DFT results

compound, functional, remark, reaction threshold energy from thermochemistry at 0 K [eV]
CHI2 + F⁻ channel of DEA to gaseous CHFI2, ωB97M-V//ωB97X-D3(BJ), not checked against measurements, 1.14
gas-phase ion-pair formation e⁻ + B(O)Me → BO⁻ + CH3⁺ + e⁻, r2SCAN-D4//ωB97X-D3(BJ), not checked against measurements, 12.44